crystal	space group	case	method	remark	interaction energy of the pair (negative for attraction) [eV]
In₆GaSnP₆	R3	widely separated impurity pair	r2SCAN	-	-0.371
Hf$_{8}$Zr$_{2}$C$_{7}$N	Pm	middle pair	r2SCAN	doubtful	0.040
Co$_{13}$Au$_{2}$Ni$_{12}$	Cm	close dopant pair	optPBE-vdW	doubtful: it includes the strain energy of another functional's geometry	-0.024
YSc$_{6}$InSiN$_{7}$	P1	large pair separation	PBEsol	doubtful: the reference from which the result counts may be unsound	-1.975